DFT (PBE) predicts that a (001) film of Ag (about 10 Å thick, with Cu for the outermost Ag) has a density of states within about 0.2 eV of the Fermi level of 0.285 states/eV per atom.